{"formula": "orthorhombic K2PtAs2", "sg": "Cmcm, #63", "case": "valence-band holes", "xc": "r2SCAN + SOC", "remark": "The undoped crystal's own electrons and holes change the coefficient by 10 μV/K or more up to 10¹⁸ per cm³ at 300 K, up to 10²⁰ at 600 K and up to 10²⁰ at 900 K, and the second set's often at heavier doping and lower temperature too. Those values hang on the gap, and on giving electrons and holes the same relaxation time. r2SCAN usually makes a gap too narrow. HSE06 gives these bands a gap of 0.86 eV", "maximum S²σ/τ at room temperature [×10¹⁰ W/(m K² s)]": 31, "maximum S²σ/τ at 600 K [×10¹⁰ W/(m K² s)]": 45, "maximum S²σ/τ at 900 K [×10¹⁰ W/(m K² s)]": 45}
{"formula": "orthorhombic BaSbO2Cl", "sg": "Cmcm, #63", "case": "for T = 600 K", "xc": "r2SCAN", "median mean free path of heat-carrying phonons [nm]": 7.6, "median group velocity v_g of the heat carriers [km/s]": 2.3, "median relaxation time of heat-carrying phonons [ps]": 4.2}